Computed values

At the HSE06 on r²SCAN geometries level, an O atom (bonded to 2 In and 2 Zn; 2.77 Å from the defect) at interstitial H (charge -1; as H on metal; nearest metals Zn at 1.6 Å, Ga at 1.9 Å, Zn at 2.7 Å, Zn at 3.0 Å and Zn at 3.6 Å) in amorphous InGaZnO4 (remark: such values missed their lab check; a learned potential made the glass; usually not the lowest form at this charge) shows a ¹⁷O quadrupolar coupling constant C_Q of -2.64 MHz.